Simulation summary

We ran PBEsol on r2SCAN+rVV10 geometries on an unsupported (101) nanosheet comprising 6 cationic layers of t-HfO₂ (P42/nmc) (indexed on a 3.6 × 3.6 × 5.2 Å cell, bare, doped with 1 La for Hf and 1 F for O per 45 Å² cell, dopants in the middle layers) (remark: not checked against measurements; the doped film is only metastable) and found that its solution energy (taking up hexagonal La2O3 and HF and giving off monoclinic HfO2 and H2O) is -0.637 eV per La and its magnitude of the change on doping in the vacuum-level step is 0.26 eV.